Simulation summary

According to optB88-vdW//r2SCAN+rVV10, tris(methylcyclopentadienyl)yttrium adsorbed on a full inhibitor layer of butanethiol (bound by BuSH → C4H9S* + ½ H2; 5.6 per nm²), less one molecule per cell, on TiN(100) (clean surface) (1.78 nm² cell) (remark: not checked against measurements; its electronic state is in doubt; the reference layer relaxed to a lower form) has an adsorption energy for molecular (undissociated) adsorption, negative if favorable of -0.90 eV.
According to transition-state theory on rev-vdW-DF2//r2SCAN+rVV10, MoO2Br2 adsorbed on a full inhibitor layer of (dimethylamino)trimethylsilane (bound by SiMe3(NMe2) → SiC5H14N* + ½ H2; 2.0 per nm²) on W (110), bare (1.48 nm² cell, gas at 10 Pa) (remark: not checked against measurements; with estimated vibrations) has a log10(equilibrium coverage) of the molecularly adsorbed species at 400 °C, as a fraction of sites and with reactions neglected of 0.0.
At the r2SCAN+rVV10 level, the reaction Mo(CO)5* + H2 → Mo(CO)5(H2) (which leaves the surface) on methylated amorphous SiO2 (a model of SiOCH), with 2.8 Si-CH3 and 1.4 OH per nm², carrying the product of Mo(CO)6 → Mo(CO)5* + CO (1.45 nm² cell) (remark: one patch of a glass that a learned potential made; the slab may have a lower form) shows a QTAIM charge of the reacting O atom at the transition state of -1.68 e and a QTAIM charge of the reacting Mo atom at the transition state of 1.41 e.
At the transition-state theory on rev-vdW-DF2//r2SCAN+rVV10 level, the reaction HfCp(OMe)3 → Hf(C5H5)(OMe)2* + OMe* (HfCp(OMe)3 = (cyclopentadienyl)trimethoxohafnium) at a full inhibitor layer of butanethiol (bound by BuSH → C4H9S* + ½ H2; 6.1 per nm²), less one molecule per cell, on Cu (111), bare (1.48 nm² cell, gas at 10 Pa) (remark: not checked against measurements; a product has no bond to the surface, and might desorb; includes a rearrangement of the surface; the inhibitors move aside, over an unknown barrier; with estimated vibrations) shows a log10 of the rate constant of the reverse reaction in s⁻¹ at 250 °C of 1.4.
At the transition-state theory on ωB97M-V//r2SCAN+rVV10 level, the reaction O-H* + HfCl4 → O-HfCl3* + HCl at a full inhibitor layer of 1,3-dimethylimidazol-2-ylidene (bound by IMe + H* → C5H9N2*; 0.8 per nm²) on amorphous HfO₂ surface bearing 6.7 OH groups per nm² (1.19 nm² cell, gas at 10 Pa) (remark: not checked against measurements; from a constrained structure, not a true saddle; one patch of a glass that a learned potential made; the products lie above the transition state; with estimated vibrations) shows an Arrhenius activation energy of the reaction from the adsorbed state at 250 °C of 1.62 eV, a log10 of the surface reaction rate constant relative to the adsorbed state, k in s⁻¹, T = 250 °C of -2.5 and a log10 of the reactive sticking probability at 250 °C of 0.0.
According to transition-state theory on rev-vdW-DF2//r2SCAN+rVV10, the reaction AlMe2(OiPr) → C5H12AlO* + H* (by C-H scission; AlMe2(OiPr) = isopropoxodimethylaluminium) on model Ru native oxide: disordered RuO₂ overlayer on Ru(0001), 3.8 OH per nm² (1.57 nm² cell, gas at 10 Pa) (remark: this method missed its lab check on sticking probabilities; a lower, reacted state exists; its electronic state is in doubt; one patch of a glass that a learned potential made; other bonds change too; the adsorbed molecule has a nearly broken bond; the reference surface relaxed to a lower form; with estimated vibrations) has a log10 of the surface reaction rate constant relative to the adsorbed state, k in s⁻¹, T = 250 °C of -6.4.
At the transition-state theory on optB88-vdW//r2SCAN+rVV10 level, the reaction HfCl4 → HfCl3* + Cl* at a full inhibitor layer of butyltrihydroxysilane (bound by Si(nBu)(OH)3 → SiC4H11O3* + ½ H2; 5.1 per nm²), less one molecule per cell, on Ru (0001), bare (1.57 nm² cell, gas at 10 Pa) (remark: not checked against measurements; from a constrained structure, not a true saddle; the rate leaves out the wait in a deeper state, so may be far too fast; the reference layer relaxed to a lower form; the top may be a constrained point on the way into the layer; with estimated vibrations) shows a log10 of the surface reaction rate constant relative to the adsorbed state, k in s⁻¹, T = 250 °C of 3.6.
According to optB88-vdW//r2SCAN+rVV10, the reaction Ru(EtCp)* + H2 → RuH* + EtCpH on amorphous Ta₂O₅ with 4.7 OH per nm² after the reaction O-H* + Ru(EtCp)(dmpd) → O-Ru(EtCp)* + Hdmpd (1.27 nm² cell) (remark: not checked against measurements; a bond of the adsorbed molecule is much longer than in the gas; from a constrained structure, not a true saddle; one patch of a glass that a learned potential made; the precursor's own reaction is doubtful; the slab has a lower form) has a surface reaction barrier starting from the adsorbed state of 0.79 eV.
According to transition-state theory on r2SCAN+rVV10, the reaction [C5H7O2]* + Ru(PhEt)(Et-chd) → [C5H7O2]Ru(PhEt)* + Et-chd (Ru(PhEt)(Et-chd) = (1-ethyl-1,4-cyclohexadiene)(ethylbenzene)ruthenium) at a full inhibitor layer of acetylacetone (enol) (bound by Hacac + NH2* → C5H7O2* + NH3; 3.4 per nm²) on amorphous Si3N4 with 4.3 NH2 and 4.3 NH per nm² (1.16 nm² cell, gas at 10 Pa) (remark: not checked against measurements; crowded by its periodic images; from a constrained structure, not a true saddle; its edge-sharing tetrahedra may be unusually reactive; one patch of a glass that a learned potential made; the products lie above the transition state; the slab has a lower form; with estimated vibrations) has a log10 of net reaction events per site per second at 150 °C, disregarding competing reactions of -21.8, a log10 of net reaction events per site per second at 250 °C, disregarding competing reactions of -16.8 and a log10 of net reaction events per site per second at 350 °C, disregarding competing reactions of -13.4.
At the transition-state theory on optB88-vdW//r2SCAN+rVV10 level, HfCl4 adsorbed on a full inhibitor layer of (dimethylamino)trimethylsilane (bound by SiMe3(NMe2) + H* → SiC3H9* + C2H7N; 3.3 per nm²), less one molecule per cell, on Si0.5Ge0.5(100), with OH on each dimer's Si and H on its Ge, on alternate sides of the row (1.22 nm² cell) (remark: not checked against measurements; one random arrangement of the alloy; with estimated vibrations) shows an Arrhenius E_des for intact molecular desorption at 250 °C of 1.14 eV, a log10 of the molecular desorption rate constant in s⁻¹ at 150 °C of 4.3, a log10 of the molecular desorption rate constant in s⁻¹ at 250 °C of 6.9 and a log10 of the molecular desorption rate constant in s⁻¹ at 350 °C of 8.7.
At the transition-state theory on HSE06-D3(BJ)//r2SCAN+rVV10 level, H2 adsorbed on Cu2O(100) with 5.6 bridging OH per nm² (a model of copper's native oxide), carrying the product of MoCp2H2 → MoH(C5H5)2* + H* (1.43 nm² cell, gas at 10 Pa) (remark: not checked against measurements) shows a log10(equilibrium coverage) of the molecularly adsorbed species at 250 °C, as a fraction of sites and with reactions neglected of -6.9.
At the rev-vdW-DF2//r2SCAN+rVV10 level, H2 adsorbed on amorphous WO3 with 4.1 OH per nm² (a model of tungsten's native oxide), carrying the product of Mo(PhEt)2 → Mo(PhEt)* + PhEt (1.46 nm² cell) (remark: not checked against measurements; one patch of a glass that a learned potential made; the precursor's own reaction is doubtful) shows an adsorption energy for molecular (undissociated) adsorption, negative if favorable of -0.11 eV.
At the transition-state theory on optB88-vdW//r2SCAN+rVV10 level, the reaction O-H* + Si3H8 → O-SiH(SiH3)2* + H2 on amorphous Al2O3 with 7.2 OH per nm² (1.11 nm² cell, gas at 10 Pa) (remark: r2SCAN+rVV10 missed its lab check on sticking probabilities; a higher saddle may lie on the way; an unconfirmed saddle; an upper limit; from a constrained structure, not a true saddle; includes a surface proton's move; one patch of a glass that a learned potential made; other bonds change too; the slab has a lower form) shows a log10 of the surface reaction rate constant relative to the adsorbed state, k in s⁻¹, T = 250 °C of 0.8.
According to transition-state theory on rev-vdW-DF2//r2SCAN+rVV10 (no better than guessing on published processes), the initial uptake of MoF6 with no inhibitor on bare Mo(110) versus hydroxylated monoclinic HfO2(-111), with 2.3 terminal OH and 2.3 bridging OH per nm² (precursor at 10 Pa) (remark: this method missed its lab check on sticking probabilities; first steps on ideal surfaces, not a film's selectivity; the reference surface relaxed to a lower form; this approach missed its lab check on selectivity; uptake on Mo(110) may be too high; uptake on crystalline HfO2 may be too high) has a log10 of the uptake rate on Mo(110) over that on crystalline HfO2 (250 °C) of 0.0, a log10 of the uptake rate on Mo(110) over that on crystalline HfO2 (400 °C) of 0.0 and a log10 of the uptake rate on Mo(110) over that on crystalline HfO2 (550 °C) of 0.0.
At the rev-vdW-DF2//r2SCAN+rVV10 level, H2 adsorbed on wurtzite CoO(0001) with 5.7 bridging OH per nm² (a model of cobalt's native oxide), carrying the product of Ru(EtCp)2 → C14H17Ru* + H* (by C-H scission, and then H2O leaves to the gas, taking the surface's OH with it) (1.40 nm² cell) (remark: not checked against measurements; the precursor's own reaction is doubtful; this method nearly closes the oxide's gap) shows an adsorption energy for molecular (undissociated) adsorption, negative if favorable of -0.10 eV.
At the transition-state theory on rev-vdW-DF2//r2SCAN+rVV10 level, the reaction Mo(cht)(CO)2* + H2 → MoH(cht)(CO)2* + H* (with that H on an atom that held the fragment) on amorphous MoO3 with 4.1 OH per nm² (a model of molybdenum's native oxide), carrying the product of Mo(cht)(CO)3 → Mo(cht)(CO)2* + CO (1.46 nm² cell, gas at 10 Pa) (remark: not checked against measurements; a higher saddle may lie on the way; a lower path may exist; a spin crossing wasn't calculated; one patch of a glass that a learned potential made; the adsorbed and transition states count from slightly different forms of the surface; the precursor's own reaction is doubtful; the product can fall back, so it assumes a further step that takes 1 s; the reference surface relaxed to a lower form; the surface rearranged as it relaxed; with estimated vibrations) shows a log10 of net reaction events per site per second at 150 °C, disregarding competing reactions of -17.2, a log10 of net reaction events per site per second at 250 °C, disregarding competing reactions of -13.2, a log10 of net reaction events per site per second at 350 °C, disregarding competing reactions of -11.2 and a log10 of net reaction events per site per second at 450 °C, disregarding competing reactions of -10.9.